Within HSE06 hybrid DFT, orthorhombic Sc4Ni8Pt8ZnAu3 (Fmm2, no. 42) (remark: doubtful: it includes the strain energy of another functional's geometry) is found to have an energy of mixing from ScNi2Pt2Au and ScNi2Pt2Zn in the Imm2 structure of -7.702 meV/atom. Within BEEF-vdW, orthorhombic Sc2Ni4Pt4ZnAu (Pmm2, no. 25) (remark: doubtful: it includes the strain energy of another functional's geometry) is found to have an energy of mixing from ScNi2Pt2Au and ScNi2Pt2Zn in the Imm2 structure of -6.943 meV/atom.